When Bi₂Sb₂SSeTe₄ in Cm (+2% [001] uniaxial strain) is calculated with r2SCAN+D3(BJ), the cell volume per atom is 31.4 Å^3/atom. We ran HSE06 on KLaIn2I5Cl in P1 and found that its calculated band gap is 3.41 eV. When Pb$_{2}$HgSn$_{3}$S$_{6}$ in #162 is calculated with r2SCAN, the heat of formation is -0.38 eV per atom. We ran r2SCAN on HfSc$_{2}$O$_{5}$ in #15 (lattice parameters set to Lu$_{2}$HfO$_{5}$ values) (remark: without LO-TO splitting) and found that its maximum zone-center phonon frequency (no LO-TO splitting) is 665 cm⁻¹. When TiHf$_{3}$Se$_{5}$Te$_{3}$ in #156 (under 4 GPa) is calculated with HISS, the calculated band gap is 0.00 eV. When Cd2C3 in C2/m is calculated with HSE06, the calculated minimum vertical band gap is 0.915 eV. We ran PBEsol on Cd$_{2}$PbRb$_{2}$Se$_{4}$ in #12 (+2% uniaxial strain parallel to [010]) and found that its lowest optical phonon frequency at Γ (imaginary shown as negative) is 35.51 cm⁻¹, its one-third of the trace of the high-frequency dielectric tensor is 6.528 and its n$_{avg}$ (long-wavelength limit, mean over directions) is 2.555. We ran PET-OMAD-S (machine-learned potential) on Zn$_{2}$Pb$_{3}$S$_{5}$ in #166 and found that its cell volume per atom is 21.3 Å^3/atom. When CuAu-ordered AlGaN$_{2}$ in #115 (under 2.5 GPa) is calculated with r2SCAN, the unit-cell parameter a is 3.128 Å, the c is 4.406 Å, the mass density is 4.803 g/cc, the average distance from each atom to its closest neighbor is 1.899 Å, the min. N–1NN distance is 1.884 Å and the maximum first-shell bond length around nitrogen is 1.943 Å. When InPdAgSc in #119 (lattice parameters set to ScIrPdIn values) is calculated with r2SCAN, the lowest optical phonon frequency at Γ (imaginary shown as negative) is 109.4 cm⁻¹. When CaY2TiO6 in R3 is calculated with GW (G0W0@HSE06), the calculated band gap is 6.25 eV. We ran HSE06 on Al$_{2}$Pt$_{5}$Sc in #139 and found that its calculated band gap is 0.00 eV.